Al4P3As in Amm2
functional: GW (G₀W₀@PBE)
calculated smallest direct gap: 2.175 eV

NbReS2Se2 in P-6m2, (0001) plane strained biaxially by +3%
functional: optB88-vdW
mean density of states in a window of roughly ±0.2 eV centred on EF: 0.751 states/eV per atom
total energy per atom referenced to zero strain: 24.54 meV atom⁻¹
average in-plane stress (tensile positive): 6.135 GPa

TiSnNbTe6 in Cm
functional: DFT-PBE
remark: doubtful
mean density of states in a window of roughly ±0.2 eV centred on EF: 0.429 states/eV per atom

In4TeSe2S in P3m1
functional: MACE-MPA-0+D3(BJ) (machine-learned potential)
E_f: -0.4 eV/atom

titanium monosulfide (TiS) in P-6m2, [0001] axis strained by +2%, remaining dimensions unchanged
functional: DFT-PBEsol
mean nearest-neighbour (NN) spacing: 2.470 angstrom
distance from sulfur to the closest atom in its first coordination shell: 2.470 angstrom
first-shell S bond distance (max.): 2.470 angstrom

FeCo2Ni in Pmm2
functional: DFT-PBE
mean density of states in a window of roughly ±0.2 eV centred on EF: 0.846 states/eV per atom
mean Fermi velocity ⟨vF⟩: 3.108 10⁵ m/s
spin polarization ratio near the Fermi energy: -62.55 %

cubic antiperovskite Ba3NSb in Pm-3m
functional: DFT-PBEsol
crystal density: 5.526 g/cm3
mean nearest-neighbour (NN) spacing: 2.967 angstrom
unit cell dimension a: 5.480 angstrom
average of the 12 shortest interatomic distances from the Sb site: 3.875 angstrom

nickel gallate (NiGa2O4) in R3m, uniaxial strain ∥ [0001]: +0.75%
functional: DFT-PBE
magnetic moment: 0.0 μB/atom

Sc3B5N8 in C2
functional: BLYP
remark: doubtful
hole conductivity effective mass (directional harmonic mean): 2.280 m₀

ScBN2 in Cm, on the lattice of AlBN2
functional: DFT (LDA)
mean density of states in a window of roughly ±0.4 eV centred on EF: 0.200 states/eV per atom

zinc-blende lead sulfide
functional: GW (G₀W₀@PBE)
calculated smallest direct gap: 1.752 eV
expt.: PbS (rocksalt, Fm-3m): smallest direct gap = 0.41 eV (300 K, direct)

CoAgCu in Imm2
functional: DFT (r2SCAN)
magnetic moment: 0.6 μB/atom